crystal  symmetry  system  functional  remark  result
gas-phase dissociative ionization e⁻ + TiCp2 → TiCp + Cp⁺ + 2 e⁻  -  -  B2GP-PLYP-D3(BJ)//ωB97X-D3(BJ)  not checked against measurements; a ground state's spin is unsure  thermochemical threshold E_th(0 K) 13.08 eV
amorphous InGaZnO4 of low density (4.75 g/cm³)  -  O atom (bonded to 2 In and 1 Ga at 1.82 to 2.11 Å) (the higher in coupling of 2 such), defect-free, quenched sample 5  r2SCAN with semicore states  such values missed their lab check; a learned potential made the glass  C_Q(¹⁷O) 5.23 MHz
gas-phase reaction Si(NEtMe)4 + HF → SiF(NEtMe)3 + HNEtMe  -  -  ωB97M-V//PBE0-D3(BJ)  not checked against measurements; the barrier from the reactants' complex may be much higher  H_TS − ΣH(separated reactants) at 298 K, one step 31.0 kJ/mol; G_TS − ΣG(separated reactants) at 298 K and 1 bar, one step 80 kJ/mol; G_TS − ΣG(separated reactants) at 500 K and 1 bar, one step 114 kJ/mol; G_TS − ΣG(separated reactants) at 700 K and 1 bar, one step 147 kJ/mol
silicon carbodiimide nitride (Si2CN4)  Aea2  substitutional B impurity at the N site, Wyckoff 8b, 1 × C at ⟨d⟩ = 1.21 Å, all Δμ = 0 relative to the elements  rev-vdW-DF2 with HSE06 band edges  not converged with the cell's size; not checked against measurements  formation energy with the Fermi level at midgap 3.77 eV; stable charge state q at midgap E_F 1 e
a-SiO2 (4.1 OH/nm²)  -  reaction Si(nBu)(OH)3 → C4H11O3Si* + H* (by O-H scission, opening one of the surface's Si-O bonds; Si(nBu)(OH)3 = butyltrihydroxysilane), supercell area of 1.45 nm²  optB88-vdW//r2SCAN+rVV10  not checked against measurements; one patch of a glass that a learned potential made; the slab has a lower form  adsorbed-product state energy with respect to the isolated reactants (with annealing of the surface) -1.77 eV
baddeleyite-type hafnium oxide  -  defect pair of a substitutional Nb impurity at the Hf site and H in an interstitial position, charge 0, C1 symmetry, local vibrational mode: the 2nd highest of 3  r2SCAN  -  H→D isotope shift of the defect's harmonic vibrational frequency -336.1 1/cm; harmonic frequency ratio r = ω(H)/ω(D) for deuterium substitution of the defect's hydrogen 1.373
clean copper (100) surface  -  ordered monolayer of the thiol C11H24OS (R-SH → RS* + ½ H2, R = 11-hydroxyundecyl)  BEEF-vdW on rev-vdW-DF2 geometries  this kind of calculation missed its lab check; without the metal adatoms that real thiolates bind  surface density that minimises the energy per adsorbed molecule (3.94, 4.51 and 5.26 compared) 4.51 molecules/nm²
tetragonal ZrO2 in P42/nmc with Si at 3.12% of the cation sites and uncompensated O vacancies at 3.12% of the O sites  -  zero stress, one Zr31SiO62 special quasirandom structure (SQS)  r2SCAN+rVV10  -  mean Bader charge on Si atoms 3.30 e; mean Bader charge on Zr atoms 2.62 e; mean Bader charge on O atoms -1.36 e
freestanding (011)-oriented monoclinic ZrO2 (P21/c) thin film with a thickness of 7 cation layers  -  clean surface  r2SCAN+rVV10  not checked against measurements  average nearest-neighbour bond length in cation plane 1 starting from the higher-vacuum-level face 2.062 Å; average nearest-neighbour bond length in cation plane 2 starting from the higher-vacuum-level face 2.125 Å; average nearest-neighbour bond length in cation plane 3 starting from the higher-vacuum-level face 2.144 Å; average nearest-neighbour bond length in cation plane 4 starting from the higher-vacuum-level face 2.146 Å; average nearest-neighbour bond length in cation plane 5 starting from the higher-vacuum-level face 2.141 Å; average nearest-neighbour bond length in cation plane 6 starting from the higher-vacuum-level face 2.138 Å
dimerized Si(100)-(2×1), θ(H) = 1 ML, one H on every dimer atom  -  reaction Si-H* + MoO2Cl2 → Si-Cl* + MoHO2Cl (ligand's swap with surface hydrogen), surface supercell of 1.18 nm²  transition-state theory on HSE06-D3(BJ)//r2SCAN+rVV10  not checked against measurements  log10(k/s⁻¹) from the adsorbed state at 300 °C 4.0; log10(k/s⁻¹) from the adsorbed state at 400 °C 5.2
Cl_Ta in Al3Ta(110) (Al-terminated, site depth 4.0 Å)  -  Cl does not stay on-site when relaxed  rev-vdW-DF2  -  height h of Cl above the top atoms of the bare surface -3.78 Å; off-site displacement of Cl 0.95 Å; nearest-neighbor Cl–Al distance 2.40 Å; atoms-in-molecules (AIM) charge of chlorine -1.21 e; maximum host-atom displacement 0.27 Å
the aqueous reaction SiF2(OSiH3)2 + H2O2 → SiF2(OOH)(OSiH3) + SiH3(OH)  -  undissociated molecules at 1 mol/L in pure water, no explicit solvent  LC-ωPBE-D3(BJ)/SMD//B3LYP-D4  checked against only a few measurements  free energy of reaction ΔG_r (T = 25 °C) 47.5 kJ/mol
hexagonal gallium nitride  -  substitutional F impurity at the N site, charge state +2, free-carrier scattering neglected, defect concentration 1 × 10²⁰ cm⁻³, directionally averaged  PBEsol (partly with r2SCAN force constants) + T-matrix and Boltzmann transport  the same calculation in r2SCAN missed its lab check on dopants that give free carriers; the defect's scattering is probably a little low  κ_lat(200 K) 174 W m-1 K-1; κ_lat(400 K) 86.1 W m-1 K-1; κ_lat(600 K) 59.9 W m-1 K-1
the gas-phase ligand exchange MoCl5 + SiH2Cl2 → MoHCl4 + SiHCl3  -  -  CCSD(T)//ωB97X-D3(BJ)  not checked against measurements  ΔH_r(T = 298 K) -36.4 kJ/mol
antipolar orthorhombic (Pbca) ZrO2 with Al on 3.12% of the cation sites, Gd on 3.12% of the cation sites and compensating vacancies on 1.56% of the O sites  -  stress-free, one quasi-random Zr30AlGdO63 cell  HSE06 on r2SCAN+rVV10 geometries  not checked against measurements; 4f levels left out  theoretical E_g (counting any defect levels) 5.4 eV
the aqueous cleavage of the Si-Ge bond of SiH-Ge at a corner of a ten-atom cage cut from silicon and capped with H, as on a (111) face, with Si elsewhere (a cluster model of SiGe) by OH⁻  -  3 further explicit waters, etchant at 1 mol/L, direct path with no adduct  LC-ωPBE-D3(BJ)/SMD//B3LYP-D4  this method missed its lab check  complexation free energy at 25 °C (reactant complex minus separated reactants) 31.3 kJ/mol; free energy of TS1 with respect to the isolated reactants at 25 °C (Si–O bond forming, Si–Ge bond breaking, hydrogen transfer) 60.5 kJ/mol; Gibbs energy with respect to the infinitely separated reactants of the intermediate with the bond cleaved and a new group attached to the centre at 25 °C 31.6 kJ/mol; Gibbs energy ΔG of transition state 2 (transfer of hydrogen) relative to the infinitely separated reactants at 25 °C 62.5 kJ/mol; ΔG of the product complex vs. separated reactants (25 °C) -23.6 kJ/mol
HMe-amd adsorbed on Sc/Si-terminated ScSi(010) (axes c < a < b)  -  HMe-amd: N,N'-dimethylacetamidine  r2SCAN+rVV10//rev-vdW-DF2  the same calculation in rev-vdW-DF2 missed its lab check; the program warned about an electronic state  E_ad (negative = bound) -1.73 eV; formation energy referenced to gas-phase CH4, NH3 and H2 3.41 eV
hexagonal La2O3  P-3m1  interstitial H next to interstitial H, in its lowest form at each charge  HSE06  not checked against measurements  min eig(P_ij), elastic dipole tensor, q = +2, E_F − E_VBM = 0 (positive for expansion) 9.7 eV; elastic dipole tensor, middle principal component, q = +2, E_F at VBM, positive if the defect expands the lattice 11.6 eV; largest elastic dipole eigenvalue at charge +2, Fermi energy at the valence-band maximum (positive if the lattice expands) 16.4 eV
dissociation of adsorbed CH3F into adsorbed CH3 and F on Ir(111)  -  -  rev-vdW-DF2  this method missed its lab check; only an estimate, as no saddle converged  forward activation barrier from the adsorbed reactant 0.99 eV; apparent activation energy relative to the gas-phase reactant 0.76 eV
AgI3²⁻ (aq)  -  trigonal planar, singlet  B3LYP-D4/C-PCM with no outer waters  -  largest harmonic vibrational wave number ν̃ 118 1/cm
reaction MoCp(CO)2(NO)* → Mo(CO)2(NO)* + (Cp)* on Mo(321) precovered with 1.8 (Cp) per nm²  -  A = 1.67 nm²  RPBE//rev-vdW-DF2  an adsorbed state may be short-lived; the barrier may be far too high, as the path may not begin at the reactant's lowest pose  forward activation barrier from the adsorbed reactant 2.12 eV
gas-phase dissociation GaMe2(OSiH3) → GaMe2 + SiH3O  -  -  r2SCAN-D4//ωB97X-D3(BJ)  not checked against measurements  BDE(0 K) 4.71 eV
Ru2Al3  I4/mmm  Mg on Al's site, the 4e Al site  RPBE + defect scattering theory  not checked against measurements  Tr(Δρ_0)/(3c) (c → 0) 4.14 μΩ cm per at.%
first transition state in the aqueous cleavage of the Si-O bond of Si(OH)-O at a corner of the prism Si6O9, on the edge between its two triangles, whose other corners bear H (a cluster model of SiO2) by HF  -  3 further explicit waters, etchant at 1 mol/L, associative path; at this point: Si-F forms  ωB97M-V/SMD//B3LYP-D4  -  Si-O Wiberg bond order (bond to the leaving group) 0.68; intrinsic atomic orbital (IAO) charge on the Si center 1.92 e; q_IAO(leaving O) -1.00 e; WBI of the forming Si–F bond 0.19
electron-induced heterolytic cleavage ClF3 → ClF2⁺ + F⁻ in the gas phase  -  -  CCSD(T)//ωB97X-D3(BJ)  not checked against measurements  thermochemical threshold E_th(0 K) 9.33 eV
aqueous [Zn(NH3)(OH)(H2O)3]⁺  -  trigonal bipyramidal, singlet  ωB97M-V/SMD//B3LYP-D4 with no outer waters  -  HOMO energy level (E_HOMO) -10.225 eV; ε_LUMO (orbital may be diffuse) 0.524 eV; solvation energy ΔE_solv in implicit solvent -378.4 kJ/mol; magnitude of the dipole moment with the center of mass as origin 12.76 D
gas-phase dissociative ionization e⁻ + NEt → CH3CHN⁺ (rearranged) + H + 2 e⁻  -  parent molecule: ethylnitrene  PBE0-D3(BJ)//ωB97X-D3(BJ)  not checked against measurements  thermochemical threshold E_th(0 K) 7.87 eV
clean TiN(100)  -  reaction Si(nBu)(OH)3 → C4H11O3Si* + H* (by O-H scission, with the H going to the surface's N; Si(nBu)(OH)3 = butyltrihydroxysilane), supercell area of 1.16 nm²  r2SCAN+rVV10  not checked against measurements  adsorbed-product state energy with respect to the isolated reactants -2.06 eV
alpha-alumina  -  Mg in an interstitial position, charge state +2, free-carrier scattering neglected, defect concentration 1 × 10²⁰ cm⁻³, directionally averaged  PBEsol (partly with r2SCAN force constants) + T-matrix and Boltzmann transport  the same calculation in r2SCAN missed its lab check on dopants that give free carriers; the defect's scattering is probably a little low  κ_lat(200 K) 52.0 W m-1 K-1; κ_lat(400 K) 21.7 W m-1 K-1; κ_lat(600 K) 14.5 W m-1 K-1
gaseous MoCpH(CO)3⁺  -  doublet, cation of: tricarbonyl(cyclopentadienyl)hydridomolybdenum  ωB97X-D3(BJ)  -  largest C–Mo–cyclopentadienyl angle 117 degrees; smallest angle subtended at molybdenum by its carbon and hydrogen neighbours 71 degrees; largest angle subtended at Mo by C and H 136 degrees; angle between the Mo–Cp centroid vector and the Mo–H bond 108 degrees
reaction C2* → 2 C* on Si-terminated hexagonal MoSi2(10-11)  -  -  optB88-vdW//rev-vdW-DF2  the same calculation in rev-vdW-DF2 missed its lab check; the surface itself rearranges; a lower path, on which other bonds change too, may exist  forward activation barrier from the adsorbed reactant 2.16 eV
2H-molybdenum diselenide  -  substitutional Ta impurity at the Mo site  DD-RSH-CAM  this method missed its lab check  most positive stable charge state 0.00 e; lower limit of the stable charge states -1 e